## amorphous Si2N2O with 1.7 NH2, 3.4 OH and 3.4 NH per nm², reaction NH2* + H2O2 → OOH* + NH3 (surface group's replacement), 1.18 nm² cell
HSE06-D3(BJ)//r2SCAN+rVV10 results
remark: not checked against measurements; its edge-sharing tetrahedra may be unusually reactive; one patch of a glass that a learned potential made
activation energy with respect to the adsorbed reactant: 0.79 eV
apparent activation energy (TS relative to the separated reactants): 0.08 eV
reverse barrier height with respect to an intermediate: 1.03 eV

## α-cristobalite SiO2(101) with 4.9 single silanols per nm², reaction O-Si(nPr)Cl2* + H → O-Si(nPr)Cl* + HCl (ligand's removal by a hydrogen atom; following O-H* + Si(nPr)Cl3 → O-Si(nPr)Cl2* + HCl; the grafted Si is bonded to one O of the surface), 1.63 nm² cell
ωB97M-V//r2SCAN+rVV10 with a CCSD(T) cluster correction results
remark: not checked against measurements
activation energy with respect to the adsorbed reactant: 0.97 eV
apparent activation energy (TS relative to the separated reactants): 0.97 eV
barrier for the back reaction of the adsorbed products: 0.78 eV
ΔE‡_overall, largest rise from any state to a subsequent one, desorption step included: 0.97 eV